{"compound": "cesium indium cadmium bromide CsInCdBr₆", "space_group": "P312", "method": "DD-r²SCANH", "calculated direct band gap [eV]": 5.608}
{"compound": "Sc₂Se₂Te", "space_group": "Immm", "method": "r2SCAN meta-GGA", "calculated direct band gap [eV]": 1.546}
{"compound": "calcium hexafluoroplumbate", "space_group": "Fm-3m", "system": "at 6 GPa", "method": "HISS", "calculated direct band gap [eV]": 7.688}
{"compound": "zirconium triselenide", "space_group": "P2₁/m", "system": "-1.5% biaxial strain in the (001) plane", "method": "HSE06+D3(BJ)", "calculated direct band gap [eV]": 0.848, "strain energy Es [meV/atom]": 4.991, "mean in-plane stress σ∥ (positive = tensile) [GPa]": -2.317}
{"compound": "cesium lutetium cadmium bromide CsLuCdBr₆", "space_group": "P312", "method": "mBEEF", "calculated direct band gap [eV]": 4.010}
{"compound": "GaAlBP₃", "space_group": "P3m1", "system": "at 16 GPa", "method": "HSE06 hybrid DFT", "calculated direct band gap [eV]": 2.361}
{"compound": "TeSe₂", "space_group": "R-3m", "system": "+2% biaxial strain in the (0001) plane", "method": "revM06", "remark": "doubtful", "calculated direct band gap [eV]": 1.196}
{"compound": "AgBSe2", "space_group": "Cc", "system": "at 2 GPa", "method": "N12-SX", "calculated direct band gap [eV]": 1.756}